Computed values

| Crystal | Space group | System | Method | Remark | Result |
|---|---|---|---|---|---|
| InSiTe3 | P-31m | sheared by +3% between the [11-20] and [1-100] axes | r²SCAN+D3(BJ) | - | median photon energy of the optical transitions 3.604 eV; strain energy 2.459 meV atom⁻¹; shearing stress 0.840 GPa |
| YAgGa | C2/m | - | DFT (PBEsol) | - | B0 87 GPa |
| CrMnPt4Al2 | P4/mmm | lattice parameters set to CrMnRh4Al2 values | DFT (r2SCAN) | - | density of states N(E) averaged over approximately EF ± 0.2 eV 0.534 states/eV per atom; spin polarisation near the Fermi level 7.06 %; largest single-site spin moment (m_max) 3.960 Bohr magnetons; orbital magnetic moment μL of the most magnetic species 0.023 Bohr magnetons |
| LaY2B6 | R-3m | +3% (0001) biaxial strain, out-of-plane dimension fixed | DFT (PBEsol) | - | density of states N(E) averaged over approximately EF ± 0.2 eV 0.434 states/eV per atom; mean in-plane stress σ∥ (positive = tensile) 7.302 GPa |
| TaWNb2S8 | P3m1 | - | DFT (r2SCAN) | doubtful: it includes the strain energy of another functional's geometry | formation energy per atom -1.13 eV per atom |
| Ba2Cr4As4N | Pmmm | spins ferromagnetic | DFT (PBEsol) | - | volume per atom 19.1 Å³ per atom |
| CrCo2Ir2ZnGa2 | P4mm | - | BEEF-vdW | - | formation energy per atom -0.22 eV per atom |
| SrCu2SiS4 | P-42c | under an applied pressure of 4.5 GPa | DFT (PBEsol) | - | direction-averaged hole mass mh (harmonic mean) 1.221 m₀ |
| Sc2Au | I4/mmm | - | PET-OMat-S (machine-learned potential) | - | elastic stiffness coefficient c44 46.26 GPa; ν_VRH 0.340; polycrystalline longitudinal elastic wave velocity vl 3.755 km/s; speed of sound (shear waves, polycrystal) 1.850 km/s; elastic-constant Debye temperature TD 222.2 K |
| HfTiFe3Sb2 | R3m | - | revTPSS | - | volume per atom 15.2 Å³ per atom |
| Be2Hf | P6/mmm | ε_[11-20] = +0.75%, uniaxial | hybrid DFT (HSE06) | - | density of states N(E) averaged over approximately EF ± 0.2 eV 0.385 states/eV per atom; average band velocity magnitude at EF 7.024 10⁵ m/s; strain energy 0.598 meV atom⁻¹; σ (uniaxial, tension positive) 1.855 GPa |
| InAl2P3 | C2/m | - | DFT-LDA | doubtful | electron effective mass m* 0.23 m₀ |
| Ta2Nb2SiC2 | R3m | (0001)-plane biaxial strain: +2.4% | MS2 | - | density of states N(E) averaged over approximately EF ± 0.2 eV 0.510 states/eV per atom |
| Rh21CoPt2 | Immm | - | DFT (PBEsol) | - | magnetic moment per atom 0.11 μB per atom |
| Zr3Co3Zn2Hg | Ama2 | Pm order with 67% unlike pairs | DFT (r2SCAN) | - | formation energy per atom -0.19 eV per atom |
| Ba2InBi5 | I4mm | - | rev-vdW-DF2 | - | density of states N(E) averaged over approximately EF ± 0.2 eV 0.563 states/eV per atom |
| MoFeIrGe | F-43m | - | DFT (r2SCAN) | not the ground state | formation energy per atom -0.07 eV per atom |
| CuO2F | C2221 | - | PBEsol+D3 | - | density of states N(E) averaged over approximately EF ± 0.2 eV 0.172 states/eV per atom |
| Mg3BN3 (magnesium boronitride) | P4/mmm | - | vdW-DF2 | - | electron effective mass m* 0.25 m₀ |
| Ru5InAl4 | P4/mmm | - | r²SCAN-L | - | density of states N(E) averaged over approximately EF ± 0.2 eV 0.884 states/eV per atom |
| UAs2 (uranium diarsenide) | Pnma | +3.6% (100) biaxial strain, out-of-plane dimension fixed | SevenNet-0 (machine-learned potential) | - | strain energy 31.31 meV atom⁻¹; mean in-plane stress σ∥ (positive = tensile) 5.920 GPa |
| SnSi2 | P6_422 | - | vdW-DF3-opt1 | - | volume per atom 21.4 Å³ per atom |
| Pt3Se4Te2 | Cm | at 4.5 GPa | HSE06+D3(BJ) | - | density of states N(E) averaged over approximately EF ± 0.2 eV 0.198 states/eV per atom |
| TaCu | P2_1/m | lattice parameters set to TaRh values | r²SCAN+rVV10 | - | density of states N(E) averaged over approximately EF ± 0.2 eV 0.806 states/eV per atom; average band velocity magnitude at EF 3.822 10⁵ m/s |